DFT results

Ti2WSi2Ge4 (space group C2), +2.4% uniaxial strain along [010] / WC / calculated band gap: 0.00 eV
Sc5AlN6 (space group C2/m) / DFT (PBE) / calculated minimum direct band gap: 0.225 eV
AsTe (space group P63/mmc), started as wurtzite / r2SCAN meta-GGA / theoretical density: 5.339 g/cc / mean nearest-neighbor separation: 2.872 Å / unit cell dimension a: 4.975 Å / c-axis lattice parameter: 5.877 Å / shortest interatomic distance involving Te: 2.872 Å
AlGaAs2 (space group P3m1) / DFT (PBEsol) / lowest optical phonon frequency at Γ (imaginary shown as negative): 61.53 cm⁻¹
LiCu4PAs2 (space group P4/mmm), under 8 GPa / DFT (PBEsol) / density of electronic states g(E) within roughly 0.2 eV on either side of the Fermi level: 0.340 states/eV per atom
GaSbO4 (space group P3121) / SevenNet-0 (machine-learned potential) / lowest optical phonon frequency at Γ (imaginary shown as negative): 31.25 cm⁻¹
SnGeSeTe (space group Amm2), -0.75% isotropic strain within the (001) plane / DFT (PBE) / E_strain: 1.302 meV atom⁻¹ / mean in-plane stress (negative in compression): -0.977 GPa
LaLuF6 (space group P2/m) / SevenNet-l3i5 (machine-learned potential) / ΔE_f: -4.13 eV atom⁻¹